Computed values

formula	system	theory	remark	bond length d(O-Ga) [Å]	bond length d(O-In) [Å]
a-InGaZnO$_4$ functionalized with OH at 6.9 groups/nm²	surface O atom (bonded to Ga and In; 2.8 Å below the adsorbate-free surface's top heavy atom) beside the adsorbed product of the step O-H* + O-AlMe(OiPr)* → (O)2Al(OiPr)* + CH4 (earlier: AlMe2(OiPr) monomer binds at O-H and loses Me as CH4), at a coverage of 0.86/nm²	r2SCAN+rVV10	one small patch, and a learned potential made the glass; the surface is metastable, as it has a lower form; the product may have lower forms	1.83	2.02